Simulation summary

[DFT (PBEsol)] Ir2AuZn3 [P4/mmm] (remark: without LO-TO splitting): highest zone-center phonon frequency = 228 cm-1